4H-Ge, +3.6% biaxial strain parallel to (11-20), zero out-of-plane strain; GFN1-xTB (tight binding); energy relative to the unstrained cell: 28.53 meV/atom; mean in-plane stress, positive in tension: 4.683 GPa
As3Ga4InP2 (R3m), -1.2% biaxial strain parallel to (0001); GGA-PBEsol; energy relative to the unstrained cell: 3.315 meV/atom; mean in-plane stress, positive in tension: -1.991 GPa
Mg2O7SrTi2 (Imm2), -3% [100] uniaxial strain, lateral dimensions fixed; MACE-MPA-0 (machine-learned potential); energy relative to the unstrained cell: 9.124 meV/atom; uniaxial stress, positive in tension: -8.764 GPa
AlInSb2 (P3m1), +1.5% biaxial strain parallel to (11-20); GGA-PBEsol; energy relative to the unstrained cell: 4.005 meV/atom; mean in-plane stress, positive in tension: 1.398 GPa
V3GaO8 (Cm), -3.6% uniaxial strain along [010], other dimensions held; SevenNet-l3i5 (machine-learned potential); energy relative to the unstrained cell: 11.96 meV/atom; uniaxial stress, positive in tension: -9.286 GPa
AlIn3P3Sb (Pmm2), +3% biaxial strain parallel to (100); r²SCAN; energy relative to the unstrained cell: 18.79 meV/atom; mean in-plane stress, positive in tension: 3.677 GPa
Cl6Cs2IrNa (Fm-3m), +0.8% uniaxial strain parallel to [110]; rev-vdW-DF2; energy relative to the unstrained cell: -1.092 meV/atom; uniaxial stress, positive in tension: 0.314 GPa
BiGaO3 (Cm), +2% biaxial strain in the (001) plane, other dimensions held; AM05; energy relative to the unstrained cell: 7.695 meV/atom; mean in-plane stress, positive in tension: 4.777 GPa
AsGa6P2Sb3 (P3m1), +3.6% uniaxial strain parallel to [0001]; r2SCAN+SOC; energy relative to the unstrained cell: 11.88 meV/atom; uniaxial stress, positive in tension: 4.201 GPa
SrCaY2Au4Zn4 (C2/m), +2.4% biaxial strain in the (001) plane, other dimensions held; MACE-MPA-0 (machine-learned potential); energy relative to the unstrained cell: 9.213 meV/atom; mean in-plane stress, positive in tension: 2.560 GPa
Sc3AlN4 (I4/mmm), +0.5% biaxial strain in the (001) plane; vdW-DF-cx; energy relative to the unstrained cell: 0.642 meV/atom; mean in-plane stress, positive in tension: 2.170 GPa
FePt2Ni (P4/mmm), -2.25% uniaxial strain along [001]; MACE-MPA-0 (machine-learned potential); energy relative to the unstrained cell: 2.507 meV/atom; uniaxial stress, positive in tension: -2.871 GPa
SZn (R3m), +4.5% biaxial strain parallel to (0001), zero out-of-plane strain; GGA-PBEsol; energy relative to the unstrained cell: 41.13 meV/atom; mean in-plane stress, positive in tension: 6.893 GPa
Br4K2NaRb (P2/m), +3% biaxial strain parallel to (001); rev-vdW-DF2; energy relative to the unstrained cell: 4.568 meV/atom; mean in-plane stress, positive in tension: 0.607 GPa
MgSe (R3m), +3% [1-100] uniaxial strain, lateral dimensions fixed; PET-MAD-S 1.6 (machine-learned potential); energy relative to the unstrained cell: 5.239 meV/atom; uniaxial stress, positive in tension: 2.102 GPa
Rh2O3(II)-type In2O3, -3% biaxial strain parallel to (010); PET-OMat-S (machine-learned potential); energy relative to the unstrained cell: 20.33 meV/atom; mean in-plane stress, positive in tension: -8.747 GPa
IrO4Pd (Cmmm), +2.25% biaxial strain parallel to (001); SevenNet-0 (machine-learned potential); energy relative to the unstrained cell: 6.533 meV/atom; mean in-plane stress, positive in tension: 4.191 GPa
ZnGa4P4S (R3m), +1.5% biaxial strain in the (11-20) plane; GGA-PBEsol; energy relative to the unstrained cell: 4.882 meV/atom; mean in-plane stress, positive in tension: 2.568 GPa
chalcopyrite MgSiP2 (I-42d), +2.25% shear strain between [100] and [001]; r²SCAN; energy relative to the unstrained cell: 1.862 meV/atom; shear stress: 1.273 GPa
ceria (CeO2) (Fm-3m), -1% biaxial strain in the (001) plane; PET-OMat-S+D3(BJ) (machine-learned potential); energy relative to the unstrained cell: 3.290 meV/atom; mean in-plane stress, positive in tension: -3.968 GPa
LaInF6 (Fm-3m), -1% biaxial strain in the (001) plane; vdW-DF3-opt1; energy relative to the unstrained cell: 2.843 meV/atom; mean in-plane stress, positive in tension: -2.161 GPa
GaAlB2P4 (Amm2), -3% biaxial strain in the (001) plane, other dimensions held; r²SCAN; energy relative to the unstrained cell: 25.28 meV/atom; mean in-plane stress, positive in tension: -9.124 GPa
moissanite-6H (CSi), -0.5% biaxial strain parallel to (10-10); r2SCAN+D4; energy relative to the unstrained cell: 0.939 meV/atom; mean in-plane stress, positive in tension: -2.957 GPa
O2S3Sb2Sr2 (C2/m), +1.2% biaxial strain parallel to (001); PBEsol+D3; energy relative to the unstrained cell: 2.312 meV/atom; mean in-plane stress, positive in tension: 1.438 GPa
C2Hf3N (P-3m1), strained +1.8% in shear between [0001] and [1-100]; SevenNet-0 (machine-learned potential); energy relative to the unstrained cell: 1.829 meV/atom; shear stress: 2.664 GPa
TeZn (P6422), strained +4.5% in shear between [0001] and [1-100]; r²SCAN; energy relative to the unstrained cell: 5.192 meV/atom; shear stress: 1.423 GPa
corundum V2O3 (R-3c), -2% biaxial strain in the (10-10) plane; MACE-MPA-0 (machine-learned potential); energy relative to the unstrained cell: 6.306 meV/atom; mean in-plane stress, positive in tension: -4.779 GPa
rock-salt AlN, -0.8% uniaxial strain parallel to [111]; r²SCAN; energy relative to the unstrained cell: 1.282 meV/atom; uniaxial stress, positive in tension: -5.871 GPa
Ga3InP4 (P3m1), -2.4% biaxial strain parallel to (10-10); r²SCAN; energy relative to the unstrained cell: 14.31 meV/atom; mean in-plane stress, positive in tension: -4.548 GPa
Cd5Hg3S8 (P3m1), -3% biaxial strain in the (0001) plane, other dimensions held; r2SCAN+D3(BJ)-ATM+SOC; energy relative to the unstrained cell: 20.86 meV/atom; mean in-plane stress, positive in tension: -4.672 GPa
HfO8TiZr2 (P-42m), -0.5% biaxial strain parallel to (100); GGA-PBEsol; energy relative to the unstrained cell: 0.741 meV/atom; mean in-plane stress, positive in tension: -2.234 GPa
AlZn3 (R-3m), -3% biaxial strain parallel to (0001); PET-OMat-S (machine-learned potential); energy relative to the unstrained cell: 0.403 meV/atom; mean in-plane stress, positive in tension: 0.066 GPa